First-principles data

G0W0@ωB97X-D3(BJ)//ωB97X-D3(BJ) gives gaseous Et2O (name: diethyl ether) an electron binding energy of occupied level 1, numbered downward from the highest with degenerate levels taken together of 10.0 eV, an electron binding energy of occupied level 2, numbered downward from the highest with degenerate levels taken together of 11.8 eV, an electron binding energy of occupied level 3, numbered downward from the highest with degenerate levels taken together of 12.6 eV, an electron binding energy of occupied level 4, numbered downward from the highest with degenerate levels taken together of 12.6 eV, an electron binding energy of occupied level 5, numbered downward from the highest with degenerate levels taken together of 13.5 eV and an electron binding energy of occupied level 6, numbered downward from the highest with degenerate levels taken together of 14.2 eV. G0W0@ωB97X-D3(BJ)//ωB97X-D3(BJ) gives gaseous ScCl3(C2H4) (name: trichloro(ethylene)scandium) (remark: not checked against measurements) an electron binding energy of occupied level 1, numbered downward from the highest with degenerate levels taken together of 11.3 eV, an electron binding energy of occupied level 2, numbered downward from the highest with degenerate levels taken together of 11.7 eV, an electron binding energy of occupied level 3, numbered downward from the highest with degenerate levels taken together of 12.0 eV, an electron binding energy of occupied level 4, numbered downward from the highest with degenerate levels taken together of 12.5 eV, an electron binding energy of occupied level 5, numbered downward from the highest with degenerate levels taken together of 13.3 eV and an electron binding energy of occupied level 6, numbered downward from the highest with degenerate levels taken together of 14.8 eV. G0W0@ωB97X-D3(BJ)//ωB97X-D3(BJ) predicts that gaseous Si(tBu)F3 (name: (tert-butyl)trifluorosilane) has an electron binding energy of occupied level 1, numbered downward from the highest with degenerate levels taken together of 11.3 eV, an electron binding energy of occupied level 2, numbered downward from the highest with degenerate levels taken together of 12.5 eV, an electron binding energy of occupied level 3, numbered downward from the highest with degenerate levels taken together of 13.7 eV, an electron binding energy of occupied level 4, numbered downward from the highest with degenerate levels taken together of 14.2 eV, an electron binding energy of occupied level 5, numbered downward from the highest with degenerate levels taken together of 15.4 eV and an electron binding energy of occupied level 6, numbered downward from the highest with degenerate levels taken together of 15.5 eV. G0W0@ωB97X-D3(BJ)//ωB97X-D3(BJ) gives gaseous NiI(NH2) (name: amidoiodonickel) (remark: not checked against measurements) an electron binding energy of occupied level 1, numbered downward from the highest with degenerate levels taken together of 9.3 eV, an electron binding energy of occupied level 2, numbered downward from the highest with degenerate levels taken together of 9.3 eV, an electron binding energy of occupied level 3, numbered downward from the highest with degenerate levels taken together of 9.4 eV, an electron binding energy of occupied level 4, numbered downward from the highest with degenerate levels taken together of 9.4 eV, an electron binding energy of occupied level 5, numbered downward from the highest with degenerate levels taken together of 10.3 eV and an electron binding energy of occupied level 6, numbered downward from the highest with degenerate levels taken together of 10.5 eV. G0W0@ωB97X-D3(BJ)//ωB97X-D3(BJ) predicts that gaseous WF(NH2) (name: amidofluorotungsten) (remark: not checked against measurements; a ground state's spin is unsure) has an electron binding energy of occupied level 1, numbered downward from the highest with degenerate levels taken together of 7.0 eV, an electron binding energy of occupied level 2, numbered downward from the highest with degenerate levels taken together of 8.4 eV, an electron binding energy of occupied level 3, numbered downward from the highest with degenerate levels taken together of 8.5 eV, an electron binding energy of occupied level 4, numbered downward from the highest with degenerate levels taken together of 11.5 eV, an electron binding energy of occupied level 5, numbered downward from the highest with degenerate levels taken together of 14.2 eV and an electron binding energy of occupied level 6, numbered downward from the highest with degenerate levels taken together of 15.2 eV. G0W0@ωB97X-D3(BJ)//ωB97X-D3(BJ) gives gaseous TeCl(SMe) (name: chloro(methanethiolato)tellurium) an electron binding energy of occupied level 1, numbered downward from the highest with degenerate levels taken together of 8.5 eV. G0W0@ωB97X-D3(BJ)//ωB97X-D3(BJ) predicts that gaseous toluene has an electron binding energy of occupied level 1, numbered downward from the highest with degenerate levels taken together of 8.9 eV, an electron binding energy of occupied level 2, numbered downward from the highest with degenerate levels taken together of 9.2 eV, an electron binding energy of occupied level 3, numbered downward from the highest with degenerate levels taken together of 12.1 eV, an electron binding energy of occupied level 4, numbered downward from the highest with degenerate levels taken together of 12.3 eV, an electron binding energy of occupied level 5, numbered downward from the highest with degenerate levels taken together of 13.6 eV and an electron binding energy of occupied level 6, numbered downward from the highest with degenerate levels taken together of 14.0 eV. G0W0@ωB97X-D3(BJ)//ωB97X-D3(BJ) predicts that gaseous RhCp(vtms) (name: (cyclopentadienyl)(vinyltrimethylsilane)rhodium) (remark: not checked against measurements) has an electron binding energy of occupied level 1, numbered downward from the highest with degenerate levels taken together of 6.6 eV, an electron binding energy of occupied level 2, numbered downward from the highest with degenerate levels taken together of 7.7 eV, an electron binding energy of occupied level 3, numbered downward from the highest with degenerate levels taken together of 8.3 eV, an electron binding energy of occupied level 4, numbered downward from the highest with degenerate levels taken together of 9.1 eV, an electron binding energy of occupied level 5, numbered downward from the highest with degenerate levels taken together of 9.8 eV and an electron binding energy of occupied level 6, numbered downward from the highest with degenerate levels taken together of 10.3 eV.